| formula | symmetry | method | anisotropy constant K in r2SCAN [MJ/m³] | anisotropy energy per magnetic atom in r2SCAN [meV] | orbital moment of the most magnetic atom in r2SCAN [μB] |
|---|---|---|---|---|---|
| CoPd2 | Immm | r2SCAN with spin-orbit coupling in second variation | 1.61 | 0.418 | 0.093 |